Q: What does ωB97X-D3(BJ) give for the transition state of the gas-phase protolysis Hf(N(CH3)2)4 + CH3OH → Hf(N(CH3)2)3(CH3O) + HN(CH3)2 (on the singlet surface)?
A: The absolute frequency of the imaginary mode is 255 cm⁻¹ and the Σq_Hirshfeld (atoms of reactant 1) is -0.04 e.

Task: estimate the ωB97X-D3(BJ) result for the saddle point for the gas-phase SiH₂Cl₂ + HBr → SiH₂BrCl + HCl protonolysis reaction (on the singlet surface).
Answer: absolute frequency of the imaginary mode 271 cm⁻¹ and Σq_Hirshfeld (atoms of reactant 1) 0.10 e

Task: estimate the ωB97X-D3(BJ) result for the transition state of the gas-phase ligand exchange NiCl2 + SiH2I2 → NiClI + SiH2ClI (triplet path).
Answer: absolute frequency of the imaginary mode 183 cm⁻¹, additional inter-reactant Ni–I bond distance 2.69 Å, Mayer bond order of the additional Ni–I bond between the two reactants 0.49, Σq_Hirshfeld (atoms of reactant 1) -0.16 e and net unpaired spin population on the atoms from the first reactant 1.82

Task: estimate the ωB97X-D3(BJ) result for the transition state of the gas-phase oxygen transfer Pt(PF3)3 + N2O → PtO(PF3)3 + N2 (triplet path, step 2 of 2).
Answer: absolute frequency of the imaginary mode 572 cm⁻¹, Σq_Hirshfeld (atoms of reactant 1) 0.36 e and net unpaired spin population on the atoms from the first reactant 0.91

Task: estimate the ωB97X-D3(BJ) result for the transition state of the gas-phase oxidative addition WCp2 + SiH2Cl2 → W(SiH2Cl)Cp2Cl (reaction path with spin multiplicity 3).
Answer: absolute frequency of the imaginary mode 131 cm⁻¹, additional inter-reactant W–H bond distance 2.84 Å, Mayer bond order of the additional W–H bond between the two reactants 0.14, additional inter-reactant C–Si bond distance 2.76 Å, Mayer bond order of the additional C–Si bond between the two reactants 0.15 and Σq_Hirshfeld (atoms of reactant 1) 0.52 e

Task: estimate the ωB97X-D3(BJ) result for the first-order saddle point along the gas-phase silylation pathway from SiBr₄ + SiHCl₃ to SiBr₃SiCl₃ + HBr (on the singlet surface).
Answer: absolute frequency of the imaginary mode 966 cm⁻¹, additional inter-reactant Si–H bond distance 1.68 Å, Mayer bond order of the additional Si–H bond between the two reactants 0.31, additional inter-reactant Br–Si bond distance 3.52 Å, Mayer bond order of the additional Br–Si bond between the two reactants 0.13 and Σq_Hirshfeld (atoms of reactant 1) -0.13 e

Q: What does B3LYP-D4/C-PCM give for the first transition state in the aqueous cleavage of the Sn-O bond of Sn(OH)3-OSn(OH)3 (a cluster model of SnO2) by H2SO4 (3 further explicit waters, etchant at 1 mol/L, its parts already together, a path on which the metal first binds the new group; at this point: Sn-O forms)?
A: The imaginary-mode frequency νi (magnitude) is 59 cm⁻¹ and the ∠(forming bond, bond to LG) is 72 deg.

Q: What does ωB97X-D3(BJ) give for the transition state of the gas-phase reaction Hf(CH3CH(CH3)O)4 + SiH3NHSiH3 → Hf(CH3CH(CH3)O)3(N(SiH3)2) + CH3CH(CH3)OH (singlet path; second reactant: a molecular model of an imide bridge; surface modeled: silicon nitride)?
A: The absolute frequency of the imaginary mode is 910 cm⁻¹ and the Σq_Hirshfeld (atoms of reactant 1) is 0.17 e.

Task: estimate the ωB97X-D3(BJ) result for the transition state of the gas-phase protolysis NbClF4 + HCl → NbCl2F3 + HF (singlet path).
Answer: absolute frequency of the imaginary mode 649 cm⁻¹ and Σq_Hirshfeld (atoms of reactant 1) 0.00 e

Q: What does ωB97X-D3(BJ) give for the saddle point for the gas-phase BH(CH₃)₂ + H₂ → BH₂CH₃ + CH₄ protonolysis reaction (on the singlet surface)?
A: The absolute frequency of the imaginary mode is 1131 cm⁻¹, the additional inter-reactant B–H bond distance is 1.26 Å, the Mayer bond order of the additional B–H bond between the two reactants is 0.33 and the Σq_Hirshfeld (atoms of reactant 1) is -0.11 e.

Q: What does ωB97X-D3(BJ) give for the RhCl₃ + Ga(CH₃)₃ → Rh(CH₃)Cl₂ + Ga(CH₃)₂Cl ligand-exchange transition state in the gas phase (reaction step 2 of 2 on the singlet potential energy surface)?
A: The absolute frequency of the imaginary mode is 73 cm⁻¹, the additional inter-reactant Rh–Ga bond distance is 2.61 Å, the Mayer bond order of the additional Rh–Ga bond between the two reactants is 0.22 and the Σq_Hirshfeld (atoms of reactant 1) is -0.13 e.

Task: estimate the B3LYP-D4/C-PCM result for the first transition state in the aqueous cleavage of the Ta-O bond of TaO(OH)2-OTaO(OH)2 (a cluster model of Ta2O5) by two HF (3 further explicit waters, etchant at 1 mol/L, its parts already together, a path on which the metal first binds the new group; at this point: Ta-F forms and H transfer).
Answer: imaginary-mode frequency νi (magnitude) 73 cm⁻¹

Q: What does B3LYP-D4/C-PCM give for TS2 of Ga–As bond oxidation by H₂O₂(aq), Ga(OH)₂(H₂O)–AsH₂ model cluster of GaAs (4 further explicit waters, etchant at 1 mol/L, multistep oxidation; at this point: 2 H transfers)?
A: The imaginary-mode frequency νi (magnitude) is 978 cm⁻¹.

Q: What does ωB97X-D3(BJ) give for the transition state of the gas-phase protolysis MoHCp(CO)3 + HI → MoHI(CO)3 + CpH (singlet path)?
A: The absolute frequency of the imaginary mode is 66 cm⁻¹, the additional inter-reactant Mo–H bond distance is 2.12 Å, the Mayer bond order of the additional Mo–H bond between the two reactants is 0.15 and the Σq_Hirshfeld (atoms of reactant 1) is 0.53 e.

Task: estimate the ωB97X-D3(BJ) result for the transition state of the gas-phase addition MoO2(acac)2 + BCl3 → MoO(BCl2O)(acac)2Cl (singlet path, step 2 of 2; acac: acetylacetonate).
Answer: absolute frequency of the imaginary mode 212 cm⁻¹ and Σq_Hirshfeld (atoms of reactant 1) 0.26 e

Task: estimate the B3LYP-D4/C-PCM result for the first activated complex formed as HF splits the aluminum–antimony bond of Al(OH)₂(H₂O)-SbH₂ (a cluster mimicking AlSb) in aqueous solution (3 further explicit waters, etchant at 1 mol/L, a path on which the metal first binds the new group; at this point: Al-F forms and H transfer).
Answer: imaginary-mode frequency νi (magnitude) 68 cm⁻¹

Task: estimate the ωB97X-D3(BJ) result for the transition state of the gas-phase protolysis NiCp2 + CH3SH → Ni(CH3S)Cp + CpH (triplet path).
Answer: absolute frequency of the imaginary mode 947 cm⁻¹, Σq_Hirshfeld (atoms of reactant 1) 0.05 e and net unpaired spin population on the atoms from the first reactant 1.90

Task: estimate the ωB97X-D3(BJ) result for the transition state for gas-phase abstraction from Al(CH₃)₂Cl by atomic bromine to give Al(CH₂)(CH₃)Cl and HBr (S = 1/2 pathway).
Answer: absolute frequency of the imaginary mode 218 cm⁻¹, additional inter-reactant Al–Br bond distance 2.81 Å, Mayer bond order of the additional Al–Br bond between the two reactants 0.30, Σq_Hirshfeld (atoms of reactant 1) -0.03 e and net unpaired spin population on the atoms from the first reactant 0.89

Task: estimate the ωB97X-D3(BJ) result for the transition state of the gas-phase protolysis Ti(OH)3I + H2O → Ti(OH)4 + HI (singlet path).
Answer: absolute frequency of the imaginary mode 523 cm⁻¹ and Σq_Hirshfeld (atoms of reactant 1) -0.01 e

Q: What does ωB97X-D3(BJ) give for the NiCl₂ + SiH₂Cl₂ → NiHCl + SiHCl₃ ligand-exchange transition state in the gas phase (triplet PES, step 2/2)?
A: The absolute frequency of the imaginary mode is 206 cm⁻¹, the additional inter-reactant Ni–Si bond distance is 2.74 Å, the Mayer bond order of the additional Ni–Si bond between the two reactants is 0.17, the additional inter-reactant Ni–Cl bond distance is 2.50 Å, the Mayer bond order of the additional Ni–Cl bond between the two reactants is 0.29 and the Σq_Hirshfeld (atoms of reactant 1) is -0.10 e.

Task: estimate the ωB97X-D3(BJ) result for the saddle point for the gas-phase Ta(CH₃O)₃(NH₂)₂ + NH₃ → Ta(CH₃O)₂(NH₂)₃ + CH₃OH protonolysis reaction (on the singlet surface).
Answer: absolute frequency of the imaginary mode 737 cm⁻¹ and Σq_Hirshfeld (atoms of reactant 1) 0.02 e

Q: What does ωB97X-D3(BJ) give for the saddle point for the gas-phase In(CH₃)₃ + CH₃CH₂OH → In(CH₃CH₂O)(CH₃)₂ + CH₄ protonolysis reaction (on the singlet surface)?
A: The absolute frequency of the imaginary mode is 1348 cm⁻¹ and the Σq_Hirshfeld (atoms of reactant 1) is 0.09 e.

Q: What does B3LYP-D4/C-PCM give for the third transition state in the aqueous cleavage of the Ti-O bond of Ti(OH)3-OSi(OH)3 (a cluster model of a silicate of Ti) by HF with H3O⁺ (3 further explicit waters, etchant at 1 mol/L, its parts already together, a path on which the metal first binds the new group; at this point: Ti-O breaks)?
A: The imaginary-mode frequency νi (magnitude) is 57 cm⁻¹.

Q: What does B3LYP-D4/C-PCM give for the acid-hydrolysis transition state for the In-O bond of InF₂(H₂O)-OIn(OH)₂(H₂O) (In₂O₃ cluster) with H₃O⁺ in water (3 further explicit waters, etchant at 1 mol/L, hydrolysis; at this point: In-O breaks)?
A: The imaginary-mode frequency νi (magnitude) is 80 cm⁻¹.